Task: estimate the HSE06+D3 result for CsWOF5 (space group I4mm).
Answer: net moment 0.00 μB/atom

Task: estimate the hybrid DFT (HSE06) result for sulvanite Cu₃NbSe₄ (space group #215).
Answer: net moment 0.00 μB/atom

Task: estimate the r²SCAN+U result for Na2Fe2O5 (space group Pbam).
Answer: net moment 0.00 μB/atom

Task: estimate the r²SCANh result for karrooite (MgTi₂O₅).
Answer: net moment 0.00 μB/atom